Simulation summary

| formula | system | functional | remark | molecular adsorption energy (negative if bound) [eV] |
|---|---|---|---|---|
| clean W(110) surface | tricarbonyl(trimethylenemethane)ruthenium adsorbed on a full inhibitor layer of aniline (bound by aniline → C6H6N* + ½ H2; 2.0 per nm²), less one molecule per cell,, 1.48 nm² cell | optB88-vdW//r²SCAN+rVV10 | not checked against measurements; the adsorbed molecule has taken so much charge that it has all but reacted | -5.19 |
| amorphous Si3N4 with 4.3 NH2 and 4.3 NH per nm², carrying the product of N-H* + RuCp2 → N-Ru(C5H5)* + CpH | H2 adsorbed, 1.16 nm² cell | rev-vdW-DF2//r²SCAN+rVV10 | not checked against measurements; one patch of a glass that a learned potential made; the reference surface relaxed to a lower form; the slab has a lower form | -0.08 |
| amorphous SiO₂ with 4.1 OH/nm² | (cyclopentadienyl)tris(dimethylamido)hafnium adsorbed on a full inhibitor layer of (dimethylamino)trimethylsilane (bound by SiMe3(NMe2) + H* → SiC3H9* + C2H7N; 2.8 per nm²), less one molecule per cell,, 1.45 nm² cell | HSE06-D3(BJ)//r²SCAN+rVV10 | not checked against measurements; one patch of a glass that a learned potential made; the slab has a lower form | -0.83 |
| amorphous HfO2 with 6.7 OH per nm² | tetrakis(dimethylamido)titanium adsorbed, 1.19 nm² cell | optB88-vdW//r²SCAN+rVV10 | not checked against measurements; includes a rearrangement of the surface; one patch of a glass that a learned potential made | -1.68 |
| clean Mo(110) surface | bis(ethylcyclopentadienyl)ruthenium adsorbed on a full inhibitor layer of 3-hexyne (bound by hexyne → C6H9* + ½ H2; 3.3 per nm²), less one molecule per cell,, 1.54 nm² cell | r²SCAN+rVV10 | not checked against measurements | -0.72 |
| Si(110) surface with each topmost Si atom capped by one hydrogen atom | SiCl4 adsorbed, 1.25 nm² cell | r²SCAN+rVV10 | not checked against measurements | -0.30 |
| clean Ru(0001) surface | NH3 adsorbed on a full inhibitor layer of bis(dimethylamino)dimethylsilane (bound by SiMe2(NMe2)2 → SiC6H17N2* + ½ H2; 1.9 per nm²), 1.57 nm² cell | RPBE//r²SCAN+rVV10 | r2SCAN+rVV10 missed its lab check on layers' densities and losses; the reference surface relaxed to a lower form | 0.34 |
| a-Al₂O₃ with 7.2 F/nm² | MoOCl4 adsorbed, 1.11 nm² cell | optB88-vdW//r²SCAN+rVV10 | not checked against measurements; includes a rearrangement of the surface; one patch of a glass that a learned potential made; the slab has a lower form | -1.29 |